* ZnAu3Y4 (P4/mmm): DFT-HSE06 density of states within about 0.4 eV of the Fermi level 0.471 states/eV per atom
* InAg2 (Pnma), (100) surface, t_film = 11.9 Å: rev-vdW-DF2 work function 4.5 eV